Calculated properties

1. BaSrHfS4 (space group Cmmm): HSE06 (remark: doubtful) hole effective mass (harmonic mean over directions) 0.813 m0